bare amorphous InGaZnO4, surface Zn atom (bonded to 3 O, and to Cl of the adsorbate; 1.5 Å below the adsorbate-free surface's top heavy atom) beside reacted Cl2 (split into Cl (on Zn) and Cl (on O and Zn)), coverage 0.86 per nm²
functional: r2SCAN ΔSCF on r2SCAN+rVV10 geometries
remark: its lab check passed, but had no case like this; one small patch, and a learned potential made the glass; its calibration, in a metal, may not carry over; other products may be lower
core-level Zn 2p3/2 binding energy (from the vacuum level of the adsorbate-free surface, calibrated to one measured line): 1027.49 eV

hydroxylated wz-ZnO(0001) (5.6 μ-OH nm⁻²), surface Zn atom (bonded to 3 O, and to S of the adsorbate; 1.1 Å below the adsorbate-free surface's top heavy atom) beside reacted H2S (split into SH (on Zn) and H (on O)), coverage 0.92 per nm²
functional: PBEsol ΔSCF on r2SCAN+rVV10 geometries
remark: its lab check passed, but had no case like this; the slab has an unscreened polarization field; the slab's own field lowers the top's lines by roughly 0.2 eV against the substrate's; its calibration, in a metal, may not carry over; other products may be lower
core-level Zn 2p3/2 binding energy (from the vacuum level of the adsorbate-free surface, calibrated to one measured line): 1024.44 eV